Task: estimate the DFT-r2SCAN result for GaInN3Sc (P3m1, no. 156) (at a pressure of 6 GPa).
Answer: lowest zone-center optical phonon frequency (negative if imaginary) 117.3 cm-1, Tr(κ_L)/3 at room temperature 9.134 W/m·K, basal-plane (⊥ c) lattice thermal conductivity at room temperature 9.401 W/m·K, c-axis component of the lattice thermal conductivity tensor at room temperature 8.601 W/m·K and mean κ_lat of the monoisotopic crystal at room temperature 9.163 W/m·K